DFT results

1. Ni3 W1 (#194), +1.2% biaxial strain parallel to (112̄0): r2SCAN cell length a 5.072 Å, c lattice constant 4.291 Å, ρ_calc 12.64 g/cm3, ⟨dNN⟩ 2.491 Å, shortest center-to-vertex distance in the Ni coordination polyhedron 2.486 Å, largest Ni–ligand distance in the first coordination shell 2.602 Å
2. B4 Co3 Fe4 Mn1 (#38): r2SCAN reflectance R at λ = 589 nm 53.27 %, real refractive index (589 nm) 3.462, imaginary part of the refractive index at 589 nm 3.118, real refractive index (193 nm) 1.608, imaginary part of the refractive index at 193 nm 1.994